formula; space group; case; method; result
orthorhombic Li3MgHf12N16; Amm2, No. 38; -; DFT-r2SCAN; "minimum principal-axis plasma energy ħω_p,min 1.66 eV; plasma frequency anisotropy ωp,mid/ωp,max along the principal axes 1; solar absorptance αs (flat surface) 45 %; light transmittance τv of a layer of thickness 10 nm under daylight illumination 79 %; −ε′/ε″ (633 nm) 1.01; optical reflectivity at a wavelength of 633 nm 62 %"
trigonal KBa2CrMo2O9; P-3m1, No. 164; -; DFT-r2SCAN; "maximum local moment m_max 2.26 Bohr magnetons; μ0M 0.06 T; magnitude of the spin polarization at the Fermi level 100 %; FM stabilisation energy against the most favourable competing order 194.7 meV per magnetic atom"
PbSnO3; R3c; -; Meep, on r2SCAN+rVV10 with the gap of HSE06; "extinction ratio of the wire-grid polariser at a wavelength of 193 nm 37.0 dB; wire-grid transmission for the passed polarisation at 193 nm 16 %"
GaSiP2ON5; P1; -; DFT-r2SCAN; average volume per atom 11.8 Å3/atom
tetragonal Y2Ag7O2Br7Cl2; I4/mmm, No. 139; -; DFT-r2SCAN; bulk modulus K 45 GPa
orthorhombic Sm3InS; Pnma, No. 62; -; r2SCAN+rVV10; average volume per atom 27.9 Å3/atom
orthorhombic LiUCo2B8; Pmc21, No. 26; (112) facet; DFT-r2SCAN; surface energy σ 2.23 J/m2
NdSb2; Cmce; -; DFT-r2SCAN; "product λ⟨ω²⟩ of EPC constant and mean square phonon frequency 44 meV²; Allen-Dynes logarithmic average frequency ωln calculated with the r2SCAN functional 9.9 meV"